Simulation summary

With DFT (r2SCAN), we obtain for a neutral vacant Au site (Va(Au)) (next to 9 Au and 1 Cu) in SrAu₁₁Cu (P-1, triclinic) (supercell size: 26 atoms) (remark: doubtful) a density of states within about 0.4 eV of the Fermi energy of 0.252 states/eV per atom. Calculations on Fe substituting for Ru in RuPdGa2 (Fm-3m) (1 in 8) with r2SCAN+rVV10 yield a density of states within about 0.4 eV of the Fermi energy of 0.392 states/eV per atom, a spin polarization P close to the Fermi level of 1.66 %, a total magnetic moment per cell of 1.418 μB and a maximum local spin moment of 2.085 μB. With hybrid DFT (HSE06), we obtain for a neutral Fe-on-Rh antisite (Fe(Rh)) in BaFeRhP₂ (I-4m2, tetragonal) (supercell size: 25 atoms) a density of states within about 0.4 eV of the Fermi energy of 0.252 states/eV per atom. With r2SCAN+rVV10+SOC, we obtain for a neutral Ta-on-Nb antisite (Ta(Nb)) (site 2 of 2) in VTaNbC₃ (P3m1, trigonal) (supercell size: 48 atoms) (remark: doubtful: this method may have relaxed the cell to another structure than the given one) a density of states within about 0.4 eV of the Fermi energy of 0.385 states/eV per atom. With GFN1-xTB (tight binding), we obtain for Si11C (P3m1) a density of states within about 0.4 eV of the Fermi energy of 0.119 states/eV per atom. Calculations on Fe replacing vanadium (Fe(V)) in MAX-phase V₂GaC (1 of 16 replaced) with DFT-PBEsol yield a density of states within about 0.4 eV of the Fermi energy of 0.602 states/eV per atom, a spin polarization P close to the Fermi level of -0.44 % and a maximum local spin moment of 0.933 μB. With DFT-PBEsol, we obtain for FeCoPtNi₅ (P4/mmm, tetragonal) a density of states within about 0.4 eV of the Fermi energy of 1.150 states/eV per atom, a spin polarization P close to the Fermi level of -53.77 % and a maximum local spin moment of 2.843 μB. With DFT-PBEsol, we obtain for Al substituting for Zn in PdAgZnIn (F-43m) (1 in 8) a density of states within about 0.4 eV of the Fermi energy of 0.294 states/eV per atom. With mBEEF, we obtain for Ba₃Sc₂BiO₉ (P-3m1, trigonal) a density of states within about 0.4 eV of the Fermi energy of 0.614 states/eV per atom. With DFT-PBEsol, we obtain for ScPdCu (Cmcm, orthorhombic) a density of states within about 0.4 eV of the Fermi energy of 0.638 states/eV per atom. With r2SCAN+SOC, we obtain for Ge substituting for C (site 3 of 3) in Y4C5 (Pbam) (1 in 20) a density of states within about 0.4 eV of the Fermi energy of 0.298 states/eV per atom. With GAM, we obtain for Ag replacing In (Ag(In)) (site 2 of 2) in super-Cmcm InSb (1 of 12 replaced) a density of states within about 0.4 eV of the Fermi energy of 0.389 states/eV per atom. With DFT-PBEsol, we obtain for Ge replacing Ga (Ge(Ga)) (next to 2 Ga, 6 Zn and 4 Zr) in Zr₂Zn₃Ga₃ (Pmmm, orthorhombic) (1 of 12 replaced) a density of states within about 0.4 eV of the Fermi energy of 0.262 states/eV per atom. Calculations on N replacing S (N(S)) (site 6 of 8) in Mo₂VReS₈ (Cm, monoclinic) (1 of 16 replaced) with HSE06+D3(BJ) yield a density of states within about 0.4 eV of the Fermi energy of 0.178 states/eV per atom. With HSE03, we obtain for In replacing Mg (In(Mg)) (14-fold site) in Mg₄Zn₃ (P6/mmm, hexagonal) (1 of 24 replaced) a density of states within about 0.4 eV of the Fermi energy of 0.287 states/eV per atom. With rev-vdW-DF2, we obtain for NbSnS₃Se (Pm, monoclinic) a density of states within about 0.4 eV of the Fermi energy of 0.331 states/eV per atom. Calculations on a neutral Ge-on-C antisite (Ge(C)) (site 2 of 3) in Ge₄Si₅C₃ (P3m1, trigonal) (supercell size: 36 atoms) with v2-sregTM yield a density of states within about 0.4 eV of the Fermi energy of 0.153 states/eV per atom. With rMS-RPBEl, we obtain for Sn substituting for Tl in Hf2TlC (P63/mmc) (1 in 8) a density of states within about 0.4 eV of the Fermi energy of 0.243 states/eV per atom. With DFT-PBEsol, we obtain for a neutral Al vacancy (site 5 of 5) in Ti4CuAl5 (P3m1) (40-atom cell) a density of states within about 0.4 eV of the Fermi energy of 0.793 states/eV per atom. With DFT-PBEsol, we obtain for Cu replacing Nb (Cu(Nb)) in δ′-NbN (P6₃/mmc, hexagonal) (1 of 18 replaced) a density of states within about 0.4 eV of the Fermi energy of 0.264 states/eV per atom. With BEEF-vdW, we obtain for Al substituting for Ni in CaNi4Ga8 (C2/m) (1 in 8) a density of states within about 0.4 eV of the Fermi energy of 0.338 states/eV per atom. Calculations on a neutral vacant Sc site (Va(Sc)) (next to 1 Al, 7 Mg and 6 Sc) in Mg₅Sc₆Al (Cmmm, orthorhombic) (supercell size: 36 atoms) with HSE12s yield a density of states within about 0.4 eV of the Fermi energy of 0.752 states/eV per atom. Calculations on HfTi₂Co₂Li₃ (Ama2, orthorhombic) with OFR2 yield a density of states within about 0.4 eV of the Fermi energy of 0.755 states/eV per atom. Calculations on Ta replacing Zr (Ta(Zr)) in Hf₆Zr₂Mn (P-62m, hexagonal) (1 of 6 replaced) with r2SCAN+SOC yield a density of states within about 0.4 eV of the Fermi energy of 1.065 states/eV per atom. Calculations on neutral C in an interstitial position (Cᵢ) in ThAsS (P4/nmm, tetragonal) (supercell size: 24 atoms) with MS2 yield a density of states within about 0.4 eV of the Fermi energy of 0.269 states/eV per atom. With DFT (r2SCAN), we obtain for Cu substituting for Co in CoWP2 (P63/mmc) (1 in 8) a density of states within about 0.4 eV of the Fermi energy of 0.355 states/eV per atom. Calculations on Rh5In6 (Immm) with DFT-PBEsol yield a density of states within about 0.4 eV of the Fermi energy of 0.422 states/eV per atom, a modulus of rigidity (Hill average) of 59.07 GPa, a VRH Young's modulus of 156.7 GPa and a ν_VRH of 0.326. With DFT (LDA), we obtain for Ru replacing Rh (Ru(Rh)) in PdRh₂Se₄ (Fd-3m, cubic) (dopant: Ru, 25%) a density of states within about 0.4 eV of the Fermi energy of 0.619 states/eV per atom. With DFT-PBEsol, we obtain for Si replacing Pd (Si(Pd)) (site 2 of 2) in TiAl3-type Pd₃In (1 of 24 replaced) a density of states within about 0.4 eV of the Fermi energy of 0.458 states/eV per atom. Calculations on Ca2PtCuAl4 (Pm) with hybrid DFT (HSE06) yield a density of states within about 0.4 eV of the Fermi energy of 0.317 states/eV per atom. With hybrid DFT (HSE06), we obtain for Co replacing Rh (Co(Rh)) (site 2 of 2) in BaRh₂Si₂ (P2₁/c, monoclinic) (dopant: Co, 6.25%) a density of states within about 0.4 eV of the Fermi energy of 0.244 states/eV per atom. With r2SCAN+D3(BJ), we obtain for VPt₃SSe₇ (Pm, monoclinic) a density of states within about 0.4 eV of the Fermi energy of 0.278 states/eV per atom, a spin polarization P close to the Fermi level of 39.97 % and a maximum local spin moment of 1.640 μB.